Q: What does r²SCAN give for Al1 Ni6 V1 (space group Fm3̄m)?
A: The enthalpy of formation is -0.32 eV/atom.